First-principles data

| crystal | system | theory | remark | result |
|---|---|---|---|---|
| Cl-terminated Si(110) | reaction SiH4(g) + Cl* → H* + SiH3Cl(g) (exchange with a surface group; the two bonds swap partners) at a surface Si atom, 1.25 nm² supercell | ωB97M-V//r²SCAN+rVV10 | not checked against measurements; includes the strain of a crowded layer | adsorption energy before reaction (negative if bound) -0.19 eV; reaction energy ΔE, separated reactants → separated products -0.44 eV; energy of the adsorbed products relative to the separated reactants, before desorption -0.72 eV; desorption energy of the gas-phase product 0.28 eV |
| α-cristobalite SiO2(101) with 4.9 F per nm² | ligand transfer F* + AlCl(CH3)2 → CH3* + AlFCl(CH3), which hands CH3 to a top Si atom (originally bonded to 3 O and 1 F), 1.63 nm² cell | HSE06-D3(BJ)//r²SCAN+rVV10 | not checked against measurements | adsorption energy before reaction (negative if bound) -0.59 eV; overall reaction energy, separated reactants to separated products -0.61 eV; ΔE from separated reactants to adsorbed products, prior to desorption -1.28 eV; desorption energy of the volatile product 0.67 eV |